Calculated properties

With r²SCAN+SOC, we obtain for CdPbSe₂ (space group Pmc2₁, orthorhombic) an E_f of -0.57 eV per atom.

With DFT-HSE06, we obtain for PbCd3Zn2Se6 (space group Cm) an E_f of -0.71 eV per atom.

With TM, we obtain for Y₂MoO₆ (space group I4̄2m, tetragonal) an E_f of -2.96 eV per atom.

With DFT (LDA), we obtain for diplatinum silicide (space group P4/nmm, tetragonal) (remark: doubtful: it includes the strain energy of another functional's geometry) an E_f of -0.58 eV per atom. As measured, Pt2Si (I4/mmm) has a formation enthalpy of -213 kJ/mol, or -0.737 eV/atom (298 K).

Calculations on NbMoRuPt (space group Pmmm, orthorhombic) with PET-MAD-S 1.6 (machine-learned potential) yield an E_f of -0.34 eV per atom.

With DFT (LDA), we obtain for cubic strontium chloride an E_f of -2.92 eV per atom. When SrCl2 (Fm-3m) is measured, the formation enthalpy is -828.4 kJ/mol, or -2.862 eV/atom (298 K).

Calculations on Zn3AlO4 (space group I-42m) with DFT-r2SCAN yield an E_f of -1.89 eV per atom.

With DFT-PBEsol, we obtain for Ag₆As₂O₆SeS (space group R3, rhombohedral) an E_f of -0.31 eV per atom.

With BEEF-vdW, we obtain for InCu₃S₂ (space group C2/m, monoclinic) an E_f of -0.22 eV per atom.

Calculations on KGaGeSe₄ (space group I4̄, tetragonal) with DFT-PBEsol yield an E_f of -0.62 eV per atom.

Calculations on Ba₂OTe (space group P4/nmm, tetragonal) with DFT-r2SCAN yield an E_f of -2.49 eV per atom.

Calculations on Cd₂GeSiSb₄ (space group I4̄, tetragonal) with SOGGA yield an E_f of 0.11 eV per atom.